Compound, Symmetry, System, Method, Remark, Result
TaCrMn, Imma, -, r2SCAN meta-GGA, -, lowest optical phonon frequency at Γ (imaginary shown as negative) 145.9 cm-1
α-AuO2F6, -, -, HSE06+D3(BJ), -, lowest optical phonon frequency at Γ (imaginary shown as negative) 38.98 cm-1
CaBiSe3, #12, on the lattice of BaBiSe3, HSE06 hybrid DFT, -, lowest optical phonon frequency at Γ (imaginary shown as negative) -47.50 cm-1
Mo4Pt, #166, -, r2SCAN meta-GGA, -, lowest optical phonon frequency at Γ (imaginary shown as negative) 105.4 cm-1
RaAgSF, #129, -, HISS, -, lowest optical phonon frequency at Γ (imaginary shown as negative) 46.00 cm-1
silver(I) cyanide, #183, -, PET-OMAD-S+D3(BJ) (machine-learned potential), doubtful: it relaxed to a cell whose proportions differ from the given one's by over 8%, lowest optical phonon frequency at Γ (imaginary shown as negative) 131.4 cm-1
BaCu2Se2, P-3m1, -, HSE06 hybrid DFT, -, lowest optical phonon frequency at Γ (imaginary shown as negative) 45.02 cm-1
In4P3As, #156, +1.6% uniaxial strain along [0001], GFN1-xTB (tight binding), -, lowest optical phonon frequency at Γ (imaginary shown as negative) 30.84 cm-1
AuInSb2, Pmm2, -, HSE06 hybrid DFT, doubtful: it relaxed to a cell whose proportions differ from the given one's by over 8%, lowest optical phonon frequency at Γ (imaginary shown as negative) -86.41 cm-1
ZnPbF6, R-3, +2% uniaxial strain along [1-100], DFT (PBEsol), -, lowest optical phonon frequency at Γ (imaginary shown as negative) 101.6 cm-1
Zr3Ti2Zn, P4/mmm, -, HSE06 hybrid DFT, -, lowest optical phonon frequency at Γ (imaginary shown as negative) 88.44 cm-1
Hf2Mn3Ir, R-3m, -, SevenNet-0 (machine-learned potential), not the ground state; doubtful: it relaxed to a cell whose proportions differ from the given one's by over 8%, lowest optical phonon frequency at Γ (imaginary shown as negative) 74.54 cm-1
AuLaO2, #166, on the lattice of AgLaO2, HSE06 hybrid DFT, -, lowest optical phonon frequency at Γ (imaginary shown as negative) 85.02 cm-1
Zn3GaAlO6, #160, -, DFT (PBEsol), -, lowest optical phonon frequency at Γ (imaginary shown as negative) 59.30 cm-1; average high-frequency dielectric constant 4.306; static refractive index n(0) averaged over directions 2.075
chalcopyrite ZGP, -, -, HSEsol+SOC, -, lowest optical phonon frequency at Γ (imaginary shown as negative) 99.94 cm-1
HfV2S6, #162, -, HSE06+D3(BJ), "doubtful: the run may have ended in a false, metastable or unconverged electronic or spin state", lowest optical phonon frequency at Γ (imaginary shown as negative) -682.0 cm-1